First-principles data

Mn₆RhPt (P4/mmm, #123) | r2SCAN | reflectance at 450 nm 55 % | reflectance at 550 nm 60 % | reflectance at 633 nm 61 % | reflectance at 650 nm 62 %